Calculated properties

Q: What does r²SCAN+rVV10 give for tetragonal LaMgAlTe4 (I-4, #82)?
A: The bulk modulus B_0 is 37 GPa.

Q: What does r²SCAN give for monoclinic MgZn2Se3 (Cc, #9)?
A: The bulk modulus B_0 is 59 GPa.

Q: What does r²SCAN+rVV10 give for monoclinic Sn2Sb2Te5 (C2/m, #12)?
A: The bulk modulus B_0 is 37 GPa.

Task: estimate the r²SCAN+rVV10 result for tetragonal K2HgSnTe4 (I-42m, #121).
Answer: bulk modulus B_0 21 GPa

Q: What does r²SCAN+U give for orthorhombic MnFe3In3GaO12 (Cmcm, #63)?
A: The bulk modulus B_0 is 187 GPa.

Q: What does r²SCAN give for orthorhombic SrNi5P3 (Cmcm, #63)?
A: The bulk modulus B_0 is 155 GPa.

Q: What does r²SCAN+rVV10 give for tetragonal Ag2CuAsS4 (I-42m, #121)?
A: The bulk modulus B_0 is 69 GPa.

Task: estimate the r²SCAN+rVV10 result for antiperovskite Sr3PbO (Pm-3m, #221).
Answer: bulk modulus B_0 49 GPa

Q: What does r²SCAN+rVV10 give for rhombohedral Ag12CuAu3Te6S2 (R32, #155)?
A: The bulk modulus B_0 is 56 GPa.

Q: What does r²SCAN give for Ti15Mn8Co8Ga (F-43m)?
A: The bulk modulus B_0 is 199 GPa.

Task: estimate the r²SCAN result for tetragonal Ti4CrGa3 (I4/mcm, #140).
Answer: bulk modulus B_0 120 GPa

Q: What does r²SCAN give for orthorhombic CdTiN2 (Pna21, #33)?
A: The bulk modulus B_0 is 150 GPa.